Simulation summary

With DFT (r2SCAN), we obtain for orthorhombic TaTiO4 (space group Cmmm, orthorhombic) a total magnetic moment per atom of 0.14 μB/atom.
Calculations on orthorhombic MoW (space group Cmmm, orthorhombic) ((010) in-plane biaxial strain of -0.75%) with PET-OMAD-S (machine-learned potential) yield a strain energy of 2.264 meV per atom and a mean in-plane stress σ∥ (positive = tensile) of -3.202 GPa.